Simulation summary

With DFT-r2SCAN, we obtain for CaRh₂IrC in P4/mmm a Ca 3d projected DOS at the Fermi level (states/eV per Ca atom) of 0.087, a Rh 4d projected DOS at the Fermi level (states/eV per Rh atom) of 1.16, an Ir 5d projected DOS at the Fermi level (states/eV per Ir atom) of 0.76 and a C 2p projected DOS at the Fermi level (states/eV per C atom) of 0.058.
With DFT-r2SCAN, we obtain for Pd₂Au₅Al in Pbam a magnitude of the Al quadrupole coupling constant of 7.83 MHz and a highest Al NQR frequency of 2.33 MHz.
Calculations on LaIr₂GaP in P4/nmm with DFT-r2SCAN yield an Ir–P nearest-neighbor distance of 2.30 Å, an Ir–Ga nearest-neighbor distance of 2.59 Å and a La–Ir nearest-neighbor distance of 3.09 Å.
Calculations on Hf₆C₂ON₃ in C2/m with DFT-r2SCAN yield an average Bader volume per Hf atom of 11.3 Å3, an average Bader volume per C atom of 13.4 Å3, an average Bader volume per O atom of 11.7 Å3 and an average Bader volume per N atom of 12.4 Å3.
Calculations on SrCuGaSi2 in I-4m2 with DFT-r2SCAN yield a mean atomic volume of 18 Å3/atom.
Calculations on Ag₇ZnAl₄ in C2/m with DFT-r2SCAN yield a mean atomic volume of 16 Å3/atom.
Calculations on Cu₅Sn₂S₇ in C2 with DFT-r2SCAN yield a reflectivity at 450 nm of 20 %, a reflectivity at 550 nm of 25 %, a reflectivity at 633 nm of 25 % and a reflectivity at 650 nm of 25 %.
With DFT-r2SCAN, we obtain for ScMgAg₄ in Cmmm a mean atomic volume of 18 Å3/atom.